Computed values

* O9 Rb1 Sn3 V1 in P-6c2: PBE+U lattice parameter along the a axis 7.482 Å, c 10.63 Å
* Ge1 Si3 Ti4 in Fmmm: DFT-PBE lattice parameter along the a axis 7.303 Å, cell parameter along the b axis 7.620 Å, c 8.631 Å, density 4.817 g/cm3, mean nearest-neighbor separation 2.639 Å